Calculated properties

| Compound | Space group | Case | Functional | Remark | Result |
|---|---|---|---|---|---|
| dissociation of Zn(C2H5)2* into Zn(C2H5)* and C2H5* on the Mo(110) surface precovered with C2H5 at 3.6 nm⁻² | - | 1.12 nm² cell | harmonic transition-state theory on RPBE//rev-vdW-DF2 | the layer rearranges into a higher form than its reference, and a lower one may exist; may be too fast, as any rise to the separated fragments isn't counted | log10 of the reactive sticking probability at 300 °C, assuming no blocking by the layer -7.0 |
| amorphous 1:1:4 indium-gallium-zinc oxide | - | Zn atom (neighbours O at 1.91 and 1.93 Å; H at 1.64 Å; nearest metal Zn at 2.57 Å; 1.64 Å from the defect) at an O vacancy with one H 2.9 Å away (charge -1; as H on metal; the missing O was bonded to 4 Zn; the metals nearest to the vacant site are Zn at 1.1 Å, Zn at 1.6 Å, Zn at 2.2 Å, Zn at 3.2 Å and Zn at 3.3 Å) | r2SCAN ΔSCF | not checked against measurements; a learned potential made the glass; metals trap two of the electrons, and in HSE06 such forms are almost never as stable as charge +1; includes a lasting rearrangement of the glass; without the cell's charged background, about 0.2 eV higher per unit of positive charge | ΔBE(Zn 2p) relative to the Zn mean in the defect-free film 0.28 eV |
| amorphous 2:1:3 indium-gallium-zinc oxide | - | O atom (neighbours Zn at 1.90 Å (which has 4 O), Ga at 1.92 Å (4 O), Zn at 1.96 Å (4 O), In at 2.27 Å (6 O); 2.8 Å from the defect) at an O vacancy (charge +2; the missing O was bonded to 2 In and 1 Zn; nearest metals Zn at 2.4 Å, Zn at 2.6 Å, In at 2.7 Å, In at 3.0 Å and In at 3.1 Å), 1 eV broadening, energy scale calibrated to ZnO's measured peak | LAK with a full core hole on r2SCAN geometries | not checked against measurements; a learned potential made the glass | X-ray absorption cross-section σ at O K-edge peak 1 of 3 1.10 Mb; O K-edge absorption cross section at the 2nd of 3 peaks 0.91 Mb; O K-edge NEXAFS cross section at the 3rd of 3 maxima 0.39 Mb |
| zircon-type HfSiO4 | - | cobalt substituting for hafnium, charge +1, spin 3, about C1 symmetry, nucleus: Si with 4 O at 1.59 to 1.67 Å, 3.34 Å from the atom with the most spin | HSE06 hybrid DFT | a lower, rearranged state exists; the ground state is unsure | N↑ − N↓ in the atom's Voronoi cell -0.011 electrons; local s-channel spin population (PAW-sphere projection) -0.004 electrons; spin-up minus spin-down p occupation in the atom's PAW sphere -0.009 electrons; d-orbital spin population in the atom's PAW sphere -0.002 electrons |
| 2D Si2SeTe (SnS prototype), top Si+Se, bottom Si+Te | - | in a form with no polar shift, on its own relaxed lattice | DFT (PBEsol) | not checked against measurements; the gap closes away from the polar form, so it's sensitive to the k-mesh; the gap closes, so it's sensitive to the k-mesh | energy referenced to the polar state 51.76 meV per 4-atom cell |
| beta-Ga2O3 | - | lithium substituting for gallium neighboring hafnium substituting for gallium, charge +1, spin 1, on the Ga site with 4 O at a mean 1.84 Å and the Ga site with 6 O at a mean 2.00 Å, about C1 symmetry, nucleus: Ga with 4 O at 1.82 to 1.89 Å, 3.55 Å from the atom with the most spin | PBEsol on HSE06 geometries | the isotropic part lacks core polarization | gallium-69 contact hyperfine constant -36.3 MHz; dipolar hyperfine coupling T(⁶⁹Ga) (A∥ = A_iso + 2T) 0.72 MHz |
| 4H-SiC | P6_3mc | carbon vacancy neighboring boron substituting for silicon, 4H polytype, charge 0, Cs symmetry, local vibrational mode: the highest of 2, mostly of atoms other than the defect's B, in a phonon gap | r2SCAN meta-GGA | its lab check passed, but had no case like this | harmonic frequency ω 713 1/cm; mode wavenumber in the harmonic approximation (defect B as B-10 rather than B-11) 714 1/cm |
| amorphous InGaZnO4 quenched at 270 K/ps | - | O atom (neighbours Ga at 1.92 Å (which has 4 O), Zn at 1.96 Å (4 O), Zn at 2.07 Å (4 O), Zn at 2.08 Å (4 O); 2.9 Å from the defect) at an O vacancy (charge +2; the missing O was bonded to 2 In and 2 Zn; nearest metals In at 2.4 Å, Zn at 2.4 Å, In at 2.4 Å, Zn at 2.5 Å and Zn at 3.2 Å) | r2SCAN with a full core hole | such values missed their lab check; a learned potential made the glass | O K-edge absorption onset shift relative to the same atom without the defect 0.33 eV; centre-of-gravity shift of the O K-edge absorption spectrum with respect to the same atom in the defect-free cell -0.18 eV |
| aqueous conversion of [Cu(C2H3O2)3(H2O)2]⁻ (square pyramidal, doublet, ligand bound by 3 carboxyl O) to [Cu(C2H3O2)3(H2O)]⁻ (square planar, doublet, ligand bound by 3 carboxyl O) | - | balanced by liquid water; ligand, in any protonation state: acetate | ωB97M-V/SMD//B3LYP-D4 with 12 explicit outer waters and a learned potential's vibrations | not checked against measurements; unsure by about 10 kJ/mol | standard free energy change ΔG° at 25 °C 11.0 kJ mol⁻¹ |
| V_O–S complex near the a-Al2O3/a-InGaZnO4 interface | - | 0.7 Å into the amorphous InGaZnO4 from interface 2 | TASK | one site in one model; shallow levels aren't counted; the passivant doesn't stay bonded at the defect; includes a wider rearrangement of the stack; a more oxidized form may be more stable; its depth differs with its charge | thermodynamically stable charge state with E_F at the valence band maximum of amorphous InGaZnO4 6 e |
| reaction Co(CH3CH(CH2)NC(CH3)NCH(CH3)CH3)* → Co* + CH3CH(CH2)NC(CH3)NCH(CH3)CH3* on Co/Si-terminated CoSi(100) precovered with 15.4 Si per nm² | - | 1.56 nm² cell | RPBE//rev-vdW-DF2 | the surface itself rearranges; the layer is metastable; it binds differently on the clean surface; the clean surface's cell may differ in width | change in transition-state energy from the clean surface, with both energies relative to the gas -1.21 eV |
| clean Cu2O(111) slab | - | C atom (in C2H5; bonded to 3 H and C) of reacted GaEt3 (split into C4H10Ga (on O) and C2H5CuO (with CuO from the slab, with no bond to the surface)), coverage 0.81 per nm² | HSE06 ΔSCF on r2SCAN+rVV10 geometries | its lab check passed, but had no case like this; another termination may be more stable; the surface is metastable, as it has a lower form; includes a rearrangement of the slab; other products may be lower | C 1s BE (vs. E_vac of the adsorbate-free surface, one-point calibration to experiment) 289.60 eV |
| α-Al2O3 | R-3c | Cl on O's site next to Hf on Al's site, charge +1, spin 1/2, about C1 symmetry, nucleus: O with 3 Al at 1.81 to 1.96 Å and 1 Hf at 2.01 Å, 2.01 Å from the atom with the most spin | HSE06 hybrid DFT | - | ¹⁷O hyperfine coupling (A_xx + A_yy + A_zz)/3 1.28 MHz; ¹⁷O anisotropic hfi parameter (A∥ − a)/2 -6.51 MHz; oxygen-17 quadrupole coupling constant (QCC) 2.09 MHz; asymmetry parameter η 0.38; N↑ − N↓ in the atom's Voronoi cell 0.065 electrons; spin-up minus spin-down p occupation in the atom's PAW sphere 0.016 electrons |
| amorphous 2:1:2 indium-gallium-zinc oxide | - | Zn atom (bonded to 5 O; to 4 O without the defect; 3.31 Å from the defect) at an O vacancy with one H 3.2 Å away (charge -1; as H on metal; the missing O was bonded to 1 In, 1 Ga and 2 Zn; the metals nearest to the vacant site are Ga at 1.5 Å, In at 1.9 Å, Zn at 2.2 Å, In at 3.0 Å and In at 3.6 Å) | r2SCAN meta-GGA | not checked against measurements; a learned potential made the glass; metals trap two of the electrons, and in HSE06 such forms are almost never as stable as charge +1; without the cell's charged background, about 0.2 eV higher per unit of positive charge; with the core hole its sign may differ | initial-state chemical shift of the Zn 1s binding energy from its mean in the defect-free film -0.36 eV; initial-state Zn 1s core-level shift (CLS) from the same atom's binding energy in the pristine structure -0.30 eV |
| interstitial O near the a-Al2O3/a-SiO2 interface | - | 5.6 Å into the amorphous SiO2 from interface 1, bonded to 1 O + 1 Si at charge +1, bonded to 2 Si at charge -2 | HSE06 hybrid DFT | one site in one model | net spin polarization N↑ − N↓ in charge state 0 0.00 Bohr magnetons; O–O bond length, the shortest bond of the O atom, in charge state 0 1.446 Å; IAO charge of the O atom, charge state 0 -0.47 e |
| a-Ga-Zn-O (cation ratio Ga:Zn = 1:2) | - | O atom (bonded to 2 Ga and 1 Zn; 2.73 Å from the defect) at an O vacancy with one H 2.4 Å away (charge -1; as H on metal; the missing O was bonded to 1 Ga and 3 Zn; the metals nearest to the vacant site are Zn at 1.6 Å, Ga at 1.8 Å, Zn at 2.0 Å, Zn at 2.5 Å and Zn at 3.5 Å) | r2SCAN meta-GGA | such values missed their lab check; a learned potential made the glass; metals trap two of the electrons, and in HSE06 such forms are almost never as stable as charge +1 | ¹⁷O NMR quadrupolar coupling parameter C_Q 5.29 MHz; electric field gradient asymmetry parameter 0.64 |
| reaction Pt(CH3)3(Cp)* → Pt(CH3)3* + (Cp)* on Si-terminated PtSi(011) (axes b < a < c) precovered with 3.8 N(CH3)2 per nm² | - | 1.58 nm² cell | rev-vdW-DF2 | this method missed its lab check on clean surfaces' barriers; the clean surface's value is doubtful; DFT didn't follow the whole path; it binds differently on the clean surface | change in transition-state energy from the clean surface, with both energies relative to the gas 0.79 eV |
| first transition state in the aqueous cleavage of the Si-Si bond of SiH(SiH3)2-SiH3 (a cluster model of silicon) by HF2⁻ | - | 2 further explicit waters, etchant at 1 mol/L, associative path; at this point: Si-F forms | ωB97M-V/SMD//B3LYP-D4 | - | Si-Si Wiberg bond order (bond to the leaving group) 0.90; IAO atomic charge at the Si centre 0.20 e; leaving-silicon IAO charge 0.26 e; Wiberg bond order of the Si–F bond being formed 0.13 |
| Ni substituting for Ru at the coincidence interface of RuAl(110) with N-terminated TiN(111) | - | one solute atom per 1.64 nm², matched at 13:21 surface cells, rotated by 11.3°, TiN strained by 1.7% and -1.2% | r2SCAN meta-GGA | not checked against measurements; an idealized interface, with no sites tried inside the TiN | E_seg at the most stable segregation site, relative to a substitutional site in bulk RuAl (negative if bound) -0.40 eV |
| the aqueous cleavage of the Si-C bond of SiF3-CH2OH (a cluster model of a low-k film, as made or after a plasma) by HF | - | 3 further explicit waters, etchant at 1 mol/L, an alternative to the lowest path found, associative path | ωB97M-V/SMD//B3LYP-D4 | this method missed its lab check | activation free energy at 25 °C (largest rise from the reactants or any earlier minimum) 128.6 kJ mol⁻¹ |
| cyclo[C(CH3)(SiCl3)CHCHCHCH]* splitting into (MeCp)* and SiCl3* on ScSi(010) (Sc/Si termination, axes c < a < b) | - | - | rev-vdW-DF2 | not checked against measurements | reaction energy with each species adsorbed separately -2.99 eV |
| hydroxylated monoclinic HfO2(-111), with 2.3 terminal OH and 2.3 bridging OH per nm² | - | surface Hf atom (bonded to 6 O; 2.1 Å below the adsorbate-free surface's top heavy atom) beside reacted Ta(NtBu)(NEt2)3 (turned into C16H40N4Ta (with H from the slab, on O)), coverage 0.57 per nm² | r2SCAN on r2SCAN+rVV10 geometries | other products may be lower; less sure, as electrons probably drifted into a level that the hole pulls down | final-state Bader charge of Hf, including the core-hole charge 2.71 e |
| amorphous SiC:H dielectric whose H atomic fraction is 42% (represented by Si40C44H60) | - | reaction Si-C + HCl → Si-Cl + H-C of one molecule with one Si-C bond, at one 1.9 Å bond picked for a low transition state, with the attacked Si bonded to 4 C, and the leaving C to 4 Si at angles of 84°, 104° and 136° to the bond | r2SCAN+rVV10 | this method missed its lab check on reaction energies; the glass is a bond-switching model | ΔG_r (T = 25 °C, p_i = 1 bar for every gas) 0.58 eV; ΔG_r (T = 400 °C, p_i = 1 bar for every gas) 1.19 eV; ΔG_r (T = 900 °C, p_i = 1 bar for every gas) 1.98 eV |
| dissociation of adsorbed SiI2N(C(CH3)(NCH(CH3)2))(CH(CH3)2) into adsorbed iPr-amd and adsorbed SiI2 on Co/Si-terminated CoSi2(110) | - | iPr-amd: N,N'-diisopropylacetamidinate | rev-vdW-DF2 | further bonds break past the saddle | N-Si bond length in the transition state (breaking bond) 2.13 Å; imaginary frequency of the transition state (magnitude, rigid slab) 51 1/cm; net Bader charge on the adsorbate in the activated complex -0.67 e; ZPE correction to the forward barrier 0.00 eV |
| near-interface Ge dangling bond with three Ge back-bonds at GeO2/Ge(111) | - | 0.8 Å into the Ge from interface 2 | HSE06 hybrid DFT | one site in one model; this method failed its lab check on Si and SiC | charge transition level above the Ge VBM for 0 → -1, at the fixed geometry of the initial charge state 0.63 eV; ionic relaxation energy in charge state -1 after a vertical transition from charge state 0 0.47 eV; charge transition level above the Ge VBM for -1 → 0, at the fixed geometry of the initial charge state -0.26 eV; ionic relaxation energy in charge state 0 after a vertical transition from charge state -1 0.42 eV; configuration-coordinate difference ΔQ between the 0 and -1 charge states 5.2 amu^½ Å |
| a-In-Zn-O (cation ratio In:Zn = 1:1) | - | In atom (bonded to 6 O at 2.14 to 2.26 Å), defect-free, quenched sample 5 | r2SCAN with semicore states | such values missed their lab check, which had only other elements; a learned potential made the glass | ¹¹⁵In quadrupole coupling C_Q (eQV_zz/h) -86 MHz |
| a-Ga-Zn-O (cation ratio Ga:Zn = 1:5) | - | Zn atom (bonded to 4 O; 3.39 Å from the defect) at interstitial H (charge -1; as a hydroxyl; nearest metals Zn at 2.5 Å, Zn at 2.5 Å, Zn at 2.6 Å, Zn at 2.6 Å and Zn at 2.9 Å) | r2SCAN meta-GGA | not checked against measurements; a learned potential made the glass; it may ionize in a larger cell; metals trap two of the electrons, and in HSE06 such forms are almost never as stable as charge +1; includes a lasting rearrangement of the glass; without the cell's charged background, about 0.2 eV higher per unit of positive charge; with the core hole its sign may differ | initial-state chemical shift of the Zn 1s binding energy from its mean in the defect-free film -0.21 eV; initial-state Zn 1s core-level shift (CLS) from the same atom's binding energy in the pristine structure 0.00 eV |
| H-terminated Ge(110) (one H per top Ge atom) with 2.9 HCl per nm² adsorbed | - | reaction HCl(g) → HCl(surface, split or whole), 1.36 nm² cell | r2SCAN+rVV10 | this method missed its lab check on metals; a rebuilt layer, which a real surface needn't reach | mean ΔE_rxn from zero up to this coverage -0.30 eV; coverage-averaged reaction energy, 2.2 nm⁻² → this coverage -0.17 eV |
| pristine Si(100) in the p(2×2) asymmetric-dimer structure | - | one impact of a neutral 50 eV Xe atom, incident along the normal, aimed at a point 0.1 Å from the highest Si atom, on a line that passes 0.10 Å from Si at the top and 1.82 Å from Si 1.4 Å below the top, slab at 0 K, depths below the host's highest atom, negative above it | r2SCAN molecular dynamics | one trajectory, not a mean | distance between the projectile and the closest atom at time 42.3 fs 2.12 Å; distance between the projectile and the closest atom at time 54 fs 2.73 Å; distance between the projectile and the closest atom at time 111.3 fs 2.22 Å; distance between the projectile and the closest atom at time 228.4 fs 2.83 Å; distance between the projectile and the closest atom at time 354.4 fs 2.62 Å; distance between the projectile and the closest atom at time 522.4 fs 2.89 Å |
| bare monoclinic ZrO2(-111) | - | surface Zr atom (bonded to 6 O, and to 2 Br of the adsorbate; 1.3 Å below the adsorbate-free surface's top heavy atom) beside reacted Br2 (split into Br (on Zr) and Br (on O and Zr)), coverage 0.75 per nm² | PBEsol ΔSCF on r2SCAN+rVV10 geometries | its lab check passed, but had no case like this; other products may be lower; less sure for a transition metal in a compound | Zr 3d5/2 binding energy shift relative to the substrate peak 0.01 eV |
| unsupported 6-cation-layer HfO2 (101) slab cleaved from the tetragonal P42/nmc phase | - | indexed on a 3.6 × 3.6 × 5.2 Å cell, with 2 H2O taken up on each face, doped with 1 Ti for Hf per 45 Å² cell, dopants in the second cation layer at the face with the lower vacuum level before doping | r2SCAN+rVV10 | this method missed its lab check; the doped film is only metastable | segregation energy ΔE_seg with respect to the slab's middle layers (negative values favour segregation) -0.149 eV per Ti |
| protonolysis reaction Ga(CH3)3 + CH3CH(CH3)OH → Ga(CH3CH(CH3)O)(CH3)2 + CH4 in the gas phase | - | - | CCSD(T)//ωB97X-D3(BJ) | - | enthalpy of reaction at 298 K -92.6 kJ mol⁻¹ |